First-principles data

Q: What does PBEsol give for CsScS2 in P63/mmc?
A: The electron effective mass m* is 0.52 m0.